Calculated properties

[r2SCAN] ZnBa4S5 [C2/m]: calculated band gap = 2.38 eV
[r2SCAN] TlPt2La [Pmma]: volume = 22.9 Å³ per atom
[r2SCAN] Y2Mn3Fe [R-3m]: magnetic moment = 0.00 μB per atom
[the Wannier-Mott model (on r²SCAN's masses and permittivity)] Th2YSiN5 [Ccce] (remark: by the Wannier-Mott model): calculated binding energy of the exciton that the optical gap counts = 0.09 eV
[spin-polarised G₀W₀@HSE06] Mn4ZnO5 [I-4], start: HSE06: margin from the conduction edge up to the lowest empty d level by G0W0 from HSE06 = 3.01 eV
[PBE] NaAuS [Fddd]: formation energy = -0.69 eV per atom
[r2SCAN] Co2FeV [Fm-3m]: magnetic moment = 1.65 μB per atom
[r2SCAN] potassium metagallate (KGaO2) [Ima2]: calculated band gap = 3.62 eV
[PBE] MnCl2 [R-3m]: volume = 26.7 Å³ per atom
[r²SCAN+U, with Eu²⁺ and U = 5 eV] Eu2H3I [P-3m1]: position of the lowest empty 4f level by r2SCAN+U = 8.4 eV, position of the highest filled 4f level by r2SCAN+U = -1.9 eV
[r2SCAN] Pt2Rh10As3 [Cmmm]: bulk modulus = 227 GPa
[r²SCAN+rVV10] NiLiF3 [P1]: magnetisation = 0.23 T, lead of parallel spins over the best other order = -15 meV per magnetic atom